C2H9N4O4PS (P-1) / r2SCAN+rVV10 / energy above the ground-state hull 49 meV atom⁻¹ / cohesive energy E_c 4.30 eV/atom / theoretical density 1.72 g/cc
Au1 Fe2 I8 Rb1 (No. 12) / r2SCAN+U+rVV10 / principal component of the electric field gradient at the rubidium site -2.94 ×10²¹ V/m² / (V_xx − V_yy)/V_zz at the Rb site 0.20 / magnitude of C_Q(Rb) 9.50 MHz / highest Rb NQR frequency 4.78 MHz / principal component of the electric field gradient at the iron site 6.10 ×10²¹ V/m² / (V_xx − V_yy)/V_zz at the Fe site 0.11
C₁₁H₁₂F₃NO₂ (No. 4) / r2SCAN+rVV10 / energy above the ground-state hull 241 meV atom⁻¹ / cohesive energy E_c 4.80 eV/atom / theoretical density 1.55 g/cc
SrCaGa2N2 (P4mm) / r2SCAN / imaginary dielectric function ε_2 (interband only) at 3 eV 4.4 / imaginary dielectric function ε_2 (interband only) at 5 eV 7.4